Q: What does GGA-PBEsol give for tetragonal ordered Nb₀.₅Ta₀.₅W (P4/mmm, #123)?
A: The resistivity times mean free path, ρλ (mean over directions) is 6.725 10⁻¹⁶ Ω m², the resistivity times mean free path, ρλ (in the basal plane) is 6.783 10⁻¹⁶ Ω m², the resistivity times mean free path, ρλ (along c) is 6.612 10⁻¹⁶ Ω m², the Poisson's ratio (Hill average) is 0.353, the longitudinal speed of sound in a polycrystal is 4.782 km/s and the transverse speed of sound in a polycrystal is 2.280 km/s.

Task: estimate the GGA-PBEsol result for tetragonal ordered Ta₀.₅Nb₀.₅Mo (P4/mmm, #123).
Answer: resistivity times mean free path, ρλ (mean over directions) 6.618 10⁻¹⁶ Ω m², resistivity times mean free path, ρλ (in the basal plane) 6.584 10⁻¹⁶ Ω m², resistivity times mean free path, ρλ (along c) 6.689 10⁻¹⁶ Ω m², Poisson's ratio (Hill average) 0.334, longitudinal speed of sound in a polycrystal 5.514 km/s and transverse speed of sound in a polycrystal 2.754 km/s